Computed values

Crystal	Case	Theory	Remark	Optical (vertical) defect level for charge +2 → +1, referenced to the valence band edge of Si$_{0.75}$Ge$_{0.25}$ [eV]	Franck-Condon relaxation energy in charge state +1 after the vertical transition from +2 [eV]	Optical (vertical) defect level for charge +1 → +2, referenced to the valence band edge of Si$_{0.75}$Ge$_{0.25}$ [eV]	Franck-Condon relaxation energy in charge state +2 after the vertical transition from +1 [eV]	Total mass-weighted displacement, +2/+1 [amu^½ Å]
Si vacancy near the interface of a pseudomorphically strained Si layer on Si$_{0.75}$Ge$_{0.25}$(001)	at a depth of 7.6 Å in the Si$_{0.75}$Ge$_{0.25}$ from interface 1, with 1 Ge + 3 Si as nearest neighbors	HSE06	one site in one model; one charge is only metastable; this method missed its lab check	0.02	0.14	-0.23	0.11	4.5